DFT results

V₂Pt₃ (Cmcm) / r2SCAN+D4 / calculated band gap 0.00 eV